* CuFrLiPo2 (space group I-4m2): hybrid DFT (HSE06) calculated energy gap 0.00 eV
* HgIn2Se2Te2 (space group P2): PET-OMAD-S (machine-learned potential) isotropic shear modulus μ (Hill approximation) 14.48 GPa, VRH Young's modulus 37.35 GPa, highest phonon frequency at q = 0 for the cell used in the calculation 200.6 cm⁻¹, mixing enthalpy with respect to P-42m HgIn2Se4 and P-42m HgIn2Te4 3.496 meV per atom, VRH Poisson's ratio 0.290, isotropic aggregate V_P 2.779 km/s